* SnGeSi8 [Cm]: PET-MAD-S 1.6 (machine-learned potential) θ_D^el 462.7 K
* Na2AgPO4 [I-42m]: PBEsol θ_D^el 332.9 K
* CdSiSbAs [I212121]: PBEsol θ_D^el 250.8 K
* intermetallic NiPt5Al2 [I4/mmm]: PET-OMat-S (machine-learned potential) θ_D^el 314.9 K
* cesium magnesium bromide Cs2MgBr4 [I4/mmm]: LDA θ_D^el 144.2 K
* intermetallic Ba4ZnAg2Al [Pmm2]: PET-OMat-S (machine-learned potential) θ_D^el 122.3 K
* intermetallic Nb5Cu [P2/m]: PBEsol θ_D^el 318.8 K
* intermetallic NiCu5Al4 [Cm]: PBEsol θ_D^el 438.6 K